DFT results

| Compound | Symmetry | System | Functional | Result |
|---|---|---|---|---|
| N2TiW (11-20) surface | P3m1, #156 | 7.6 Å thick | r2SCAN | workfunction 3.67 eV |
| Br2SeSr2 | R-3m, #166 | sheet, 1-layer-thick film | r2SCAN+D3(BJ) | CBM depth below vacuum 3.07 eV |